DFT results

Q: What does r2SCAN meta-GGA give for Sc2IrAl [F-43m]?
A: The magnetic moment is 0.00 Bohr magnetons per atom.

Task: estimate the Boltzmann equation in the hybrid HSE06 result for Hg2Cd2GeS6 [Cc] (temperature: 300).
Answer: average κL at 300 K (HSE06, BTE) 0.88 W/mK, phonon thermal conductivity κph in the direction where it is lowest, from the Boltzmann equation with HSE06 at 300 K 0.68 W/mK, ratio of largest to smallest principal lattice thermal conductivity at 300 K from the phonon Boltzmann equation at the HSE06 level 1.54, mean relative phonon linewidth at 300 K (BTE, HSE06) 4.32 % and relative coherence contribution to the lattice thermal conductivity at 300 K (BTE, HSE06) 16.69 %

Q: What does r2SCAN meta-GGA give for TaNiB2(201) surface [Pnma] (NSP calculation)?
A: The γ_surf is 3.07 J/m².

Task: estimate the Boltzmann equation in PET-MAD, on a structure that the potential relaxed and DFT didn't result for potassium cuprate(III) [Cmcm] (temperature: 300).
Answer: average phonon thermal conductivity at 300 K from Boltzmann transport with an ML potential 4.04 W/mK, lattice thermal conductivity along the most conductive direction at 300 K from the Boltzmann transport equation with a machine-learned potential 9.31 W/mK, phonon thermal conductivity κph in the direction where it is lowest, from the Boltzmann equation with an ML potential at 300 K 1.07 W/mK, anisotropy factor κ_lat(max)/κ_lat(min) at T = 300 K from the BTE with MLIP force constants 8.73, orientation-averaged phonon thermal conductivity at 300 K excluding phonon-isotope scattering (BTE with MLIP force constants) 4.09 W/mK and mean relative phonon linewidth at 300 K (BTE, machine-learning potential) 4.30 %

Task: estimate the r2SCAN meta-GGA result for Be2Si5N8 [P2_1/m].
Answer: G 154 GPa and modulus of elasticity 373 GPa

Task: estimate the r2SCAN meta-GGA result for Ba2CaMg2PbSb3 [P-3m1].
Answer: mean atomic volume 35.3 Å3/atom

Q: What does HSE06 hybrid DFT give for ordered Ga0.5Al0.5F3 [R-3] (temperature: 300)?
A: The HSE06 BTE lattice thermal conductivity κL in the best-conducting direction at 300 K is 10.09 W/mK, the HSE06-BTE average κ_lat at 300 K with no isotope scattering is 8.59 W/mK, the four-phonon scattering fraction for heat-carrying phonons at 300 K (BTE, HSE06) is 9.6 %, the thermal-conductivity-weighted median phonon mean free path at 300 K from HSE06 BTE calculations is 9.3 nm, the κL along a at 300 K (HSE06, BTE) is 7.82 W/mK and the κL along b at 300 K (BTE, HSE06) is 7.82 W/mK.

Q: What does r2SCAN meta-GGA give for CoZn(201) surface [C222_1]?
A: The γ_surf is 1.76 J/m².

Q: What does Boltzmann equation in PET-MAD, on a structure that the potential relaxed and DFT didn't give for Li5CuSb2 [P-4m2] (temperature: 300)?
A: The off-diagonal fraction κOD/κL at 300 K (phonon Boltzmann transport, MLFF) is 23.26 %, the MLIP-BTE ratio of four-phonon to total scattering for heat-conducting modes at T = 300 K is 20.6 %, the Λ at κ_cum/κL = 0.5 (MLP-based phonon BTE, 300 K) is 5.9 nm, the lattice thermal conductivity along the a axis at 300 K from the Boltzmann transport equation with a machine learning interatomic potential is 1.29 W/mK, the κL along b at 300 K (BTE, MLIP) is 1.29 W/mK and the lattice thermal conductivity along the c axis at 300 K (BTE, MLIP) is 1.16 W/mK.

Q: What does r2SCAN+rVV10 give for SiNOF5 [P1]?
A: The magnetic moment is 0.00 Bohr magnetons per atom.

Task: estimate the HSE06 hybrid DFT result for Ba4In6O13 [Iba2].
Answer: magnetic moment 0.00 Bohr magnetons per atom

Q: What does Boltzmann equation in the hybrid HSE06 give for AlSbO4 [I41md] (temperature: 300)?
A: The HSE06 lattice thermal conductivity κ_lat at 300 K, averaged over x, y and z is 28.2 W/mK, the phonon thermal conductivity κph in the direction where it is lowest, from the Boltzmann equation with HSE06 at 300 K is 26.86 W/mK, the ratio of largest to smallest principal lattice thermal conductivity at 300 K from the phonon Boltzmann equation at the HSE06 level is 1.15, the mean relative phonon linewidth at 300 K (BTE, HSE06) is 0.77 % and the relative coherence contribution to the lattice thermal conductivity at 300 K (BTE, HSE06) is 1.86 %.